At the SevenNet-l3i5 (machine-learned potential) level, orthorhombic Cd2O4Zr (Pbam, no. 55) (remark: without LO-TO splitting) shows a highest optical phonon frequency at Γ of 619 1/cm.
At the HSEsol level, orthorhombic As5B2Ga3 (Imm2, no. 44) shows a volume per atom of 18.3 A^3/atom.
At the RS-DDH level, RbIrSe2 (R-3m) shows a theoretical energy gap of 1.68 eV.
At the DFT (PBEsol) level, tetragonal CuFePd2 (P4/mmm, no. 123) (+0.75% uniaxial deformation along [001]) shows a net spin moment of 0.87 μB per atom.